Sc2GaAlN4 (C2/m), at 4 GPa | DFT-PBEsol | calculated direct gap Eg,dir 1.589 eV